rev-vdW-DF2 gives TaPdAl (space group I4mm) a density of states within about 0.2 eV of the Fermi energy of 0.344 states/eV per atom and an average electron speed at the Fermi level of 4.708 10⁵ m/s.
r²SCAN gives dimanganese phosphide (space group P4/nmm) (remark: not the ground state) a density of states within about 0.2 eV of the Fermi energy of 0.408 states/eV per atom, a spin polarization P close to the Fermi level of -39.31 % and a largest single-site spin moment (m_max) of 3.270 μ_B. Experimentally, Mn2P (hexagonal, P-62m) has an ordered moment of 0.02 μB (for Mn, 4.2 K, Mn I site).
GGA-PBEsol predicts that Sn3PbSi2 (space group Imm2) ((100)-plane biaxial strain: +1.2%) has a density of states within about 0.2 eV of the Fermi energy of 0.115 states/eV per atom, an E_strained − E_unstrained of 2.341 meV per atom and an average in-plane stress (tensile positive) of 0.990 GPa.
AM05 predicts that Cu2ZnSnSeTe3 (space group Cm) (+3% biaxial strain in the (001) plane) has a density of states within about 0.2 eV of the Fermi energy of 0.094 states/eV per atom.